Calculated properties

Within transition-state theory on ωB97M-V//r2SCAN+rVV10 (no better than guessing on published processes), the initial uptake of methylsilane with no inhibitor on Ge(100)-(2×1), with one H on each dimer atom versus amorphous SiO2 with 4.1 OH per nm² (precursor at 10 Pa) (remark: r2SCAN+rVV10 missed its lab check on sticking probabilities; first steps on ideal surfaces, not a film's selectivity; one patch of a glass that a learned potential made; the slab has a lower form; this approach missed its lab check on selectivity) is found to have a log₁₀[r<sub>uptake</sub>(H-terminated Ge)/r<sub>uptake</sub>(SiO<sub>2</sub>)] at 400 °C of -4.2, a log₁₀[r<sub>uptake</sub>(H-terminated Ge)/r<sub>uptake</sub>(SiO<sub>2</sub>)] at 500 °C of -3.5 and a log₁₀[r<sub>uptake</sub>(H-terminated Ge)/r<sub>uptake</sub>(SiO<sub>2</sub>)] at 600 °C of -3.0.